{"compound": "hexagonal LaMn6Sn4Ge2", "space_group": "No. 191", "system": "(10-11) surface, 8.1 Å slab", "method": "MACE-MPA-0 (machine-learned potential)", "surface energy per unit area [J m-2]": 1.07}
{"compound": "Cu2CdIn2Se5", "space_group": "Cm", "system": "(010) surface, 8.3 Å film", "method": "WC", "remark": "doubtful: it includes the strain energy of another functional's geometry", "surface energy per unit area [J m-2]": 0.47}
{"compound": "tetragonal TaRu3Al2", "space_group": "No. 123", "system": "(110) surface, 6.5 Å slab", "method": "r2SCAN+SOC", "surface energy per unit area [J m-2]": 2.66}
{"compound": "tetragonal MgSc2Hf", "space_group": "No. 123", "system": "(110) surface, 6.8 Å slab", "method": "DFT-r2SCAN", "surface energy per unit area [J m-2]": 1.34}
{"compound": "orthorhombic SrIrIn2", "space_group": "No. 63", "system": "(001) surface, 16.1 Å slab", "method": "SCAN+rVV10", "remark": "doubtful: it includes the strain energy of another functional's geometry", "surface energy per unit area [J m-2]": 1.06}
{"compound": "monoclinic RbCrI3", "space_group": "No. 12", "system": "(100) surface, 6.8 Å slab", "method": "PET-OMat-S (machine-learned potential)", "surface energy per unit area [J m-2]": 0.05}
{"compound": "tetragonal In4GaAs5", "space_group": "No. 82", "system": "(100) surface, 19.0 Å slab", "method": "DFT-PBEsol", "surface energy per unit area [J m-2]": 0.79}
{"compound": "trigonal CdCo2F6", "space_group": "No. 162", "system": "(10-10) surface, 4.5 Å slab", "method": "DFT-HSE06", "surface energy per unit area [J m-2]": 0.73}
{"compound": "orthorhombic V3Cr", "space_group": "No. 71", "system": "(010) surface, 8.3 Å slab", "method": "DFT-r2SCAN", "surface energy per unit area [J m-2]": 2.83}
{"compound": "BeZnS2", "space_group": "Cm", "system": "(11-20) surface, 5.4 Å film", "method": "DFT-r2SCAN", "surface energy per unit area [J m-2]": 0.57}
{"compound": "Ag3AuS2", "space_group": "Ibam", "system": "(010) surface, 6.3 Å film", "method": "DFT-HSE06", "surface energy per unit area [J m-2]": 0.16}
{"compound": "trigonal RhCoCu2Al6", "space_group": "No. 156", "system": "(11-20) surface, 4.1 Å slab", "method": "PET-OMat-S (machine-learned potential)", "surface energy per unit area [J m-2]": 1.40}
{"compound": "monoclinic Ru2GeSi", "space_group": "No. 4", "system": "(100) surface, 9.5 Å slab", "method": "DFT-r2SCAN", "surface energy per unit area [J m-2]": 1.94}
{"compound": "monoclinic NiAgSe3", "space_group": "No. 12", "system": "(010) surface, 11.6 Å slab", "method": "DFT-HSE06", "remark": "doubtful: it includes the strain energy of another functional's geometry", "surface energy per unit area [J m-2]": 0.76}
{"compound": "Fe2Co2Ge", "space_group": "R-3m", "system": "(0001) surface, 8.2 Å film", "method": "DFT-r2SCAN", "surface energy per unit area [J m-2]": 2.38}
{"compound": "Sc5CoAg4", "space_group": "P4/mmm", "system": "(110) surface, 4.6 Å film", "method": "r2SCAN+rVV10", "surface energy per unit area [J m-2]": 1.44}
{"compound": "PtSeTe", "space_group": "P21/m", "system": "(010) surface, 3.9 Å film", "method": "mBEEF", "remark": "doubtful: it includes the strain energy of another functional's geometry", "surface energy per unit area [J m-2]": 0.56}
{"compound": "orthorhombic Ti6WIr5", "space_group": "No. 65", "system": "(010) surface, 6.4 Å slab", "method": "DFT-r2SCAN", "surface energy per unit area [J m-2]": 2.19}
{"compound": "hexagonal SrPtAs", "space_group": "No. 187", "system": "(11-20) surface, 10.6 Å slab", "method": "r2SCAN+SOC", "remark": "doubtful: it includes the strain energy of another functional's geometry", "surface energy per unit area [J m-2]": 0.97}
{"compound": "cubic TiIrCuAl", "space_group": "No. 216", "system": "(110) surface, 8.5 Å slab", "method": "DFT-HSE06", "remark": "doubtful: it includes the strain energy of another functional's geometry", "surface energy per unit area [J m-2]": 1.89}
{"compound": "orthorhombic lutetium scandium oxide", "space_group": "No. 62", "system": "(100) surface, 5.6 Å slab", "method": "DFT-PBEsol", "surface energy per unit area [J m-2]": 1.41}
{"compound": "monoclinic Ca4PtAu", "space_group": "No. 15", "system": "(001) surface, 8.2 Å slab", "method": "DFT-HSE06", "remark": "doubtful: it includes the strain energy of another functional's geometry", "surface energy per unit area [J m-2]": 0.68}
{"compound": "cubic MgZrPdZn", "space_group": "No. 216", "system": "(110) surface, 18.3 Å slab", "method": "PET-OMat-S (machine-learned potential)", "surface energy per unit area [J m-2]": 1.30}
{"compound": "orthorhombic silver gallium disulfide", "system": "(010) surface, 11.9 Å slab", "method": "DFT-HSE06", "surface energy per unit area [J m-2]": 0.36}
{"compound": "orthorhombic Ga5N2P2As", "space_group": "No. 44", "system": "(100) surface, 7.3 Å slab", "method": "HISS", "remark": "doubtful: it includes the strain energy of another functional's geometry", "surface energy per unit area [J m-2]": 0.86}
{"compound": "Ga5P3As2", "space_group": "Imm2", "system": "(100) surface, 5.9 Å film", "method": "MACE-MPA-0+D3(BJ) (machine-learned potential)", "surface energy per unit area [J m-2]": 0.93}
{"compound": "trigonal Ba2SnTe3", "space_group": "No. 164", "system": "(11-20) surface, 7.1 Å slab", "method": "DFT-PBEsol", "surface energy per unit area [J m-2]": 0.54}
{"compound": "monoclinic Pb5CdSe6", "space_group": "No. 12", "system": "(010) surface, 6.4 Å slab", "method": "BLYP", "remark": "doubtful: it includes the strain energy of another functional's geometry", "surface energy per unit area [J m-2]": 0.33}
{"compound": "rhombohedral W3Mo3Al2", "space_group": "No. 155", "system": "(10-10) surface, 8.1 Å slab", "method": "DFT-r2SCAN", "surface energy per unit area [J m-2]": 3.13}
{"compound": "Sc2ZrN3", "space_group": "Immm", "system": "(001) surface, 4.8 Å film", "method": "r2SCAN+D3(BJ)", "surface energy per unit area [J m-2]": 3.31}
{"compound": "tetragonal yttrium tetraboride", "space_group": "No. 127", "system": "(101) surface, 3.5 Å slab", "method": "DFT-HSE06", "remark": "doubtful: it includes the strain energy of another functional's geometry", "surface energy per unit area [J m-2]": 2.45}
{"compound": "cubic Co4InO8", "space_group": "No. 216", "system": "(001) surface, 12.2 Å slab", "method": "DFT-HSE06", "remark": "doubtful: it includes the strain energy of another functional's geometry", "surface energy per unit area [J m-2]": 0.17}